{"compound": "reaction [Sr(C2HO4)(H2O)6]⁺(aq) ⇌ [Sr(C2O4)(H2O)6](aq) + H⁺(aq)", "system": "ligand, in any protonation state: oxalate", "method": "ωB97M-V/SMD//B3LYP-D4 with 12 explicit outer waters", "remark": "this method missed its lab check; the method's mean absolute error on like measurements is 1.6 log units", "acid ionization constant (pK_a) at 25 °C": 3.0, "standard free energy of reaction (ΔG°_r, 25 °C) [kJ mol⁻¹]": 17.1}
{"compound": "conversion of aqueous [Pb(C2H7NO)(H2O)4]²⁺ to [Pb(C2H7NO)(OH)]⁺ and H⁺ accompanied by loss of 3 H2O molecules", "system": "ligand, in any protonation state: ethanolamine", "method": "ωB97M-V/C-PCM//B3LYP-D4 with no outer waters and a literature proton hydration energy", "remark": "the same calculation in ωB97M-V/SMD missed its lab check", "acid ionization constant (pK_a) at 25 °C": 6.1}
{"compound": "acid dissociation [Te(C3H2O4)(OH)5]⁻ ⇌ [TeO(C3H2O4)(OH)4]²⁻ + H⁺ in aqueous solution", "system": "ligand, in any protonation state: malonate", "method": "ωB97M-V/SMD//B3LYP-D4 with no outer waters and a literature proton hydration energy", "remark": "this method missed its lab check; the method's mean absolute error on like measurements is 4.1 log units", "acid ionization constant (pK_a) at 25 °C": 7.0, "standard free energy of reaction (ΔG°_r, 25 °C) [kJ mol⁻¹]": 40.1}
{"compound": "loss of H⁺ from the neutral complex [Ru(C10H13N2O8)(H2O)] to give [Ru(C10H12N2O8)(H2O)]⁻ in water", "system": "ligand, in any protonation state: ethylenediaminetetraacetate", "method": "LC-ωPBE-D3(BJ)/SMD//B3LYP-D4 with no outer waters and a literature proton hydration energy", "remark": "the same calculation in ωB97M-V/SMD missed its lab check; the method's mean absolute error on like measurements is 4.1 log units", "acid ionization constant (pK_a) at 25 °C": 3.1}